harmonic transition-state theory on r2SCAN+rVV10//rev-vdW-DF2 gives the reaction MoOCl3* → MoCl3* + O* on Mo(110) precovered with 10.7 CO per nm² (1.12 nm² cell) (remark: the same calculation in rev-vdW-DF2 missed its lab check on clean surfaces' barriers; an adsorbed state may be short-lived; it may split as it lands; the saddle has no imaginary mode on a rigid slab; an earlier saddle may be higher; may be too fast, as any rise to the separated fragments isn't counted) a lg(k$_{fwd}$/s⁻¹) at 200 °C of 12.6, a lg(k$_{fwd}$/s⁻¹) at 300 °C of 12.5 and a lg(k$_{fwd}$/s⁻¹) at 400 °C of 12.4. harmonic transition-state theory on RPBE//rev-vdW-DF2 gives the reaction SiH3I* → SiH2I* + H* on Ni/Si-terminated NiSi(010) (axes b < a < c) (remark: it probably has a faster way to split) a lg(k$_{fwd}$/s⁻¹) at 200 °C of 12.5, a lg(k$_{fwd}$/s⁻¹) at 300 °C of 12.6, a lg(k$_{fwd}$/s⁻¹) at 400 °C of 12.7, a log10 of the reverse rate constant in s⁻¹ at 300 °C, per site at unit coverages of 7.8 and a common logarithm of the reaction probability per molecule striking the surface from the gas at 300 °C of -2.2. harmonic transition-state theory on r2SCAN+rVV10//rev-vdW-DF2 gives CH$_{2}$C(O)CHCO(a) → CH$_{2}$C(CH)O(a) + CO(a) on the platinum (111) surface (remark: the same calculation in rev-vdW-DF2 missed its lab check on barriers) a lg(k$_{fwd}$/s⁻¹) at 200 °C of 3.7, a lg(k$_{fwd}$/s⁻¹) at 300 °C of 5.6, a lg(k$_{fwd}$/s⁻¹) at 400 °C of 6.9 and a log10 of the reverse rate constant in s⁻¹ at 300 °C, per site at unit coverages of 0.1. harmonic transition-state theory on r2SCAN+rVV10//rev-vdW-DF2 gives the reaction Ir(Cp)* → Ir* + (Cp)* on Ir(111) precovered with 3.9 N per nm² (1.03 nm² cell) (remark: the same calculation in rev-vdW-DF2 missed its lab check on clean surfaces' barriers; DFT didn't follow the whole path) a lg(k$_{fwd}$/s⁻¹) at 200 °C of -6.8, a lg(k$_{fwd}$/s⁻¹) at 300 °C of -3.6, a lg(k$_{fwd}$/s⁻¹) at 400 °C of -1.4 and a log10 of the reverse rate constant in s⁻¹ at 300 °C, per site at unit coverages of 9.5. harmonic transition-state theory on optB88-vdW//rev-vdW-DF2 gives HCHO(ads) → CH$_{2}$(ads) + O(ads) on Ru(0001) with 1.3 nm⁻² of preadsorbed 1,5-cyclooctadiene (1.59 nm² cell, cod: 1,5-cyclooctadiene) (remark: the same calculation in rev-vdW-DF2 missed its lab check on clean surfaces' barriers) a lg(k$_{fwd}$/s⁻¹) at 200 °C of 4.0, a lg(k$_{fwd}$/s⁻¹) at 300 °C of 5.6, a lg(k$_{fwd}$/s⁻¹) at 400 °C of 6.8 and a log10 of the reverse rate constant in s⁻¹ at 300 °C, per site at unit coverages of -4.0. harmonic transition-state theory on RPBE//rev-vdW-DF2 gives the reaction CH3CH(CH2)CH3* → CH3C(CH2)CH3* + H* on Al-terminated NiAl(100) (remark: the barrier may be too low, as DFT didn't follow the whole path) a lg(k$_{fwd}$/s⁻¹) at 200 °C of 5.3, a lg(k$_{fwd}$/s⁻¹) at 300 °C of 6.7, a lg(k$_{fwd}$/s⁻¹) at 400 °C of 7.6 and a log10 of the reverse rate constant in s⁻¹ at 300 °C, per site at unit coverages of 5.2. harmonic transition-state theory on optB88-vdW//rev-vdW-DF2 gives the reaction Si$_{3}$H$_{8}$* → SiH$_{3}$SiHSiH$_{3}$* + H* on Si-terminated tetragonal WSi$_{2}$(112) precovered with 4.8 CH$_{3}$ per nm² (1.24 nm² cell) (remark: the same calculation in rev-vdW-DF2 missed its lab check on clean surfaces' barriers; the barrier may be too high, as the path starts above the reactants' lowest state; the surface itself rearranges; the layer rearranges into a higher form than its reference, and a lower one may exist) a lg(k$_{fwd}$/s⁻¹) at 200 °C of -0.7, a lg(k$_{fwd}$/s⁻¹) at 300 °C of 1.5, a lg(k$_{fwd}$/s⁻¹) at 400 °C of 3.2 and a log10(s$_{r}$) at 300 °C, with s$_{r}$ the reactive sticking coefficient without blocking by the layer of -11.3. harmonic transition-state theory on rev-vdW-DF2 predicts that the reaction Cu(hfac)* + H* → Cu* + Hhfac* on Al/Cu-terminated θ-CuAl2(101) (Hhfac: hexafluoroacetylacetone (enol), hfac: hexafluoroacetylacetonate) (remark: this method missed its lab check on barriers; the saddle is only one stage's, and another may be higher; a lower path, on which other bonds change too, may exist; the barrier may be far too high, as the path may not begin at the reactant's lowest pose; DFT didn't follow the whole path) has a log₁₀(k$_{1}$/s⁻¹), forward step, per site with θ = 1 for each adsorbed reactant, T = 200 °C of -8.2, a log₁₀(k$_{1}$/s⁻¹), forward step, per site with θ = 1 for each adsorbed reactant, T = 300 °C of -4.5, a log₁₀(k$_{1}$/s⁻¹), forward step, per site with θ = 1 for each adsorbed reactant, T = 400 °C of -1.8 and a log10 of the reverse rate constant in s⁻¹ at 300 °C, per site at unit coverages of 0.7.